Task: estimate the DFT (r2SCAN) result for the (110) surface of Ti4TaC4 in I4/m (ending in half a plane of Ta over TiC).
Answer: work function 3.20 eV